DFT results

| compound | symmetry | case | theory | remark | result |
|---|---|---|---|---|---|
| single Ne atom on a pristine freestanding h-BN monolayer | - | at its physisorption site | r²SCAN+rVV10 | - | distance from the midplane of the sheet 2.96 angstrom; Ne Bader charge -0.01 e; distance from the guest Ne to the nearest B atom in the sheet 3.27 angstrom; distance from the guest Ne to the nearest N atom in the sheet 3.24 angstrom; maximum atomic displacement Δr$_{max}$ within the membrane 0.01 angstrom; total magnetization 0.00 μ_B |
| an interstitial N2 molecule in amorphous In-Zn oxide (In:Zn = 1:2) | - | mean over sites beside voids, Fermi level at the conduction band minimum, against N2 gas | DFT-r2SCAN | a learned potential made the glass; not checked against measurements; without dispersion | energy of formation for charge state 0 1.28 eV |
| product complex of the gas-phase ligand exchange Ru(C2H5)Cp(CO)2 + BH3 → RuHCp(CO)2 + BH2CH2CH3 | - | spin multiplicity 1 | ωB97X-D3(BJ) | - | r(B–C) for the bond made in the reaction 1.60 angstrom; Mayer bond index of the B-C bond that the reaction creates 1.06 |
| aqueous ligand substitution [As(OH)$_3$] + C$_3$H$_4$O$_4$ → [As(C$_3$H$_3$O$_4$)(OH)$_2$] + H$_2$O | - | ligand, in any protonation state: malonate | r²SCAN-D4/SMD//B3LYP-D4 with 12 explicit outer waters | not checked against measurements, and ωB97M-V/SMD's mean absolute error on binding constants is 1.8 log units; a structure keeps a stray imaginary mode | decimal logarithm of the equilibrium constant K at 25 °C -2.7 |
| the aqueous reaction Si(CH3)(OSiH3)3 + H2O → Si(OH)(CH3)(OSiH3)2 + SiH3(OH) | - | undissociated molecules at 1 mol/L in pure water, no explicit solvent | r²SCAN-D4/SMD//B3LYP-D4 | checked against only a few measurements | reaction free energy at 25 °C 4.5 kJ mol⁻¹ |
| arsenic–lanthanum neutral-atom pair in isolation | - | lowest electronic state located, positive if the negative end points away from La | scalar-relativistic r²SCAN | - | electric dipole moment at an internuclear distance of 1.3 Å 1.73 D; electric dipole moment at an internuclear distance of 1.4 Å 2.31 D; electric dipole moment at an internuclear distance of 1.5 Å 3.08 D; electric dipole moment at an internuclear distance of 1.6 Å 3.54 D; electric dipole moment at an internuclear distance of 1.8 Å 3.52 D; electric dipole moment at an internuclear distance of 2 Å 5.51 D |
| the reaction Ir(MeCp)(cod)* → Ir(MeCp)* + cod* on Ir(111) | - | cod: 1,5-cyclooctadiene | harmonic transition-state theory on r²SCAN+rVV10//rev-vdW-DF2 | the same calculation in rev-vdW-DF2 missed its lab check on barriers; DFT didn't follow the whole path | log10 of the rate constant of the forward reaction in s⁻¹ at 200 °C -3.5; log10 of the rate constant of the forward reaction in s⁻¹ at 300 °C -0.5; log10 of the rate constant of the forward reaction in s⁻¹ at 400 °C 1.6; log10 k$_b$ (s⁻¹ per site, unit coverages) at 300 °C -22.3; log10 of the reaction probability per gas-surface collision at 300 °C -4.0 |
| amorphous In-Ga oxide (In:Ga = 3:1) | - | In atom (bonded to 5 O; 3.54 Å from the defect) at an O vacancy (charge +2; the missing O was bonded to 4 In; nearest metals In at 2.3 Å, In at 2.3 Å, In at 2.5 Å, In at 3.0 Å and In at 3.2 Å) | DFT-r2SCAN | not checked against measurements; a learned potential made the glass; includes a lasting rearrangement of the glass; without the cell's charged background, about 0.2 eV higher per unit of positive charge; with the core hole its sign may differ | initial-state In 1s core-level binding energy shift relative to the In average in the defect-free film 0.11 eV; initial-state In 1s core-level binding energy shift relative to the same atom in the defect-free structure -0.30 eV |
| dissociative electron attachment to gas-phase ZrFCl$_2$ yielding ZrCl$_2$⁻ + F | - | - | CCSD(T)//ωB97X-D3(BJ) | not checked against measurements | thermochemical threshold at 0 K 5.29 eV |
| CH3C(CH)NCHCH adsorbed on Ni/Si-terminated NiSi(010) (axes b < a < c) | - | - | RPBE//rev-vdW-DF2 | the same calculation in rev-vdW-DF2 missed its lab check | E$_{form}$ (ref. CH$_4$(g), NH$_3$(g), H$_2$(g)) 6.20 eV |
| MoS2 | P63/mmc | 2H polytype, in tension along [2-1-10], other stresses relaxed | r²SCAN+rVV10 | the structure may change to another form before the highest stress | ΔV/V$_0$ at 20% tensile strain 4.6 %; ΔV/V$_0$ at 22.5% tensile strain 4.0 %; ΔV/V$_0$ at 25% tensile strain 3.4 % |
| amorphous InGaZnO$_4$ with 6.9 OH/nm² | - | reaction O-WF5* + H2O → O-WF4(OH)* + HF (co-reactant's ligand exchange; following O-H* + WF6 → O-WF5* + HF; the grafted W is bonded to one O and one OH of the surface), 1.16 nm² surface cell | r²SCAN+rVV10 | not checked against measurements; one patch of a glass that a learned potential made | E$_{ads}$ of the unreacted molecule (negative = bound) -1.00 eV; ΔE$_{rxn}$ from the separated reactants to the separated products 0.01 eV; reaction energy from separated reactants to adsorbed products, before desorption -0.47 eV; ΔE$_{des}$ of the gaseous product 0.49 eV |